Simulation summary

| Formula | Space group | Theory | Bulk modulus B [GPa] |
|---|---|---|---|
| BaAu₂Zn₃ | C2/m | r²SCAN | 60 |
| Ba₂In₆Sn | P3̄m1 | r²SCAN | 38 |